Within rev-vdW-DF2, B adlayer on the Ir(211) surface (1.09 nm² cell) is found to have a work function (23.8 per nm²) of 5.05 eV and a mean Bader charge per adsorbate (23.8 per nm²) of 0.10 e.

Within r²SCAN, an O atom (bonded to 2 In and 1 Zn at 1.92 to 2.08 Å) in underdense amorphous InGaZnO₄ of density 5.53 g/cm³ (defect-free, quenched sample 4) (remark: such values missed their lab check; a learned potential made the glass) is found to have a quadrupole coupling C_Q of ¹⁷O of -4.60 MHz and a field-gradient asymmetry η of 0.74.

Within r²SCAN, Mg in an interstitial position (Mgᵢ) in HfSiO₄ (hafnium silicate) (space group I4₁/amd, tetragonal) (in the lowest form on its migration path) (remark: not checked against measurements) is found to have a lowest principal value of the elastic dipole (positive if it expands the crystal) (charge +2, Fermi level at the valence band top) of 6.1 eV, a middle principal value of the elastic dipole (positive if it expands the crystal) (charge +2, Fermi level at the valence band top) of 10.0 eV and a highest principal value of the elastic dipole (positive if it expands the crystal) (charge +2, Fermi level at the valence band top) of 18.5 eV.

CO₂ on an unsupported h-BN monolayer (coverage 0.74 per nm², intact) was studied in RPBE-D3//r²SCAN+rVV10 (remark: not checked against measurements), where its adsorption energy (negative if bound) equals -0.16 eV.

the gas-phase dissociation RuH2F⁺ (rearranged) → RuH2 + F⁺ was studied in ωB97M-V//ωB97X-D3(BJ) (remark: not checked against measurements), where its dissociation energy at 0 K equals 13.28 eV.

A Cl atom (bonded to Al; one of 3 alike) of intact adsorbed AlCl3 on Si(100)-(2×1) with every dimer capped by one OH and one H, the OH groups aligned on one side of the row (coverage 0.85 per nm²) was studied in r²SCAN+rVV10, where its bond length Cl-Al equals 2.12 Å and its height above the adsorbate-free surface's top heavy atom equals 0.7 Å.

Si-doped t-Hf₀.₅Zr₀.₅O₂ (P42/nmc, 6.25% Si on cation sites) (clamped to the polar phase's (001) plane at +2% biaxial strain, in its own lowest orientation, one quasi-random Hf15Zr15Si2O64 cell) was studied in r²SCAN+rVV10 (remark: the tetragonal cell is distorted, and is tetragonal only on average), where its mean Bader charge of Si equals 3.31 e, its mean Bader charge of Hf equals 2.73 e, its mean Bader charge of Zr equals 2.69 e and its mean Bader charge of O equals -1.37 e.

Within HSE06-D3(BJ)//r²SCAN+rVV10, the reaction Hf* + 4 F* + 2 Al(CH3)3(g) → Hf vacancy + HfF2(CH3)2(g) + 2 AlF(CH3)2(g) at a top Hf atom (originally bonded to 5 F and 1 O) on amorphous-phase HfO₂, θ(F) = 6.7 nm⁻² (1.19 nm² cell) (remark: r2SCAN+rVV10 missed its lab check on which materials etch; one patch of a glass that a learned potential made; the surface is metastable, as it has a lower form) is found to have an overall reaction energy per atom removed of 4.35 eV.

Within HSE06 on r²SCAN geometries, a Zn atom (bonded to 4 O; 3.95 Å from the defect) at interstitial H (charge +1; as a hydroxyl; nearest metals Zn at 2.4 Å, Zn at 2.5 Å, Zn at 2.6 Å, In at 2.7 Å and Zn at 2.8 Å) in amorphous In-Zn mixed oxide with a molar In-to-Zn ratio of 1:3 (remark: such values missed their lab check; a learned potential made the glass; includes a lasting rearrangement of the glass) is found to have a quadrupole coupling C_Q of ⁶⁷Zn of -13.5 MHz.

An ordered monolayer of the carboxylic acid C11H5F17O2 (R-COOH → RCOO* + H*, R = 1H,1H,2H,2H-perfluorodecyl, H* on a surface anion) on bare α-Al2O3(0001) was studied in r²SCAN+rVV10 on rev-vdW-DF2 geometries (remark: not checked against measurements; a small difference, which magnifies errors; at one density or more, includes a rearrangement of the surface), where its reaction energy per added molecule (on going from 2.56 to 3.41 per nm², negative if favourable) equals -3.6 eV.

Within LAK on r²SCAN geometries, a Zn atom (bonded to 5 O; 3.66 Å from the defect) at interstitial H (charge -1; as H on metal; nearest metals Zn at 1.6 Å, Zn at 1.7 Å, Ga at 2.3 Å, Zn at 2.8 Å and In at 3.1 Å) in amorphous In-Ga-Zn oxide (In:Ga:Zn = 1:3:6) (remark: such values missed their lab check; a learned potential made the glass; usually not the lowest form at this charge) is found to have a quadrupole coupling C_Q of ⁶⁷Zn of -7.6 MHz.

Within B2GP-PLYP-D3(BJ)//ωB97X-D3(BJ), the gas-phase ion-pair formation e⁻ + Ru(allyl)I → Ru(allyl)⁺ + I⁻ + e⁻ (remark: not checked against measurements) is found to have a thermochemical threshold energy at 0 K of 6.74 eV.

Bis(cyclopentadienyl)dihydridomolybdenum adsorbed on clean Mo(110) (1.12 nm² cell) was studied in r²SCAN+rVV10 (remark: the adsorbed molecule has a nearly broken bond), where its molecular adsorption energy (negative if bound) equals -3.60 eV.

Within r²SCAN-D4//ωB97X-D3(BJ), the gas-phase dissociation EtCpH → EtCp + H (parent molecule: 1-ethylcyclopentadiene) (remark: not checked against measurements) is found to have a bond dissociation energy at 0 K of 3.20 eV.

aqueous HCN (singlet, protonated at C; ligand, in any protonation state: cyanide) was studied in ωB97M-V/SMD//B3LYP-D4 with 12 explicit outer waters, where its mean total intrinsic atomic orbital charge on the outer waters equals 0.01 e.

Within B2GP-PLYP-D3(BJ)//ωB97X-D3(BJ), the gas-phase dissociative ionization e⁻ + GeMe3(NSi2H6) → GeMe3⁺ + NSi2H6 + 2 e⁻ (remark: not checked against measurements) is found to have a thermochemical threshold energy at 0 K of 10.56 eV.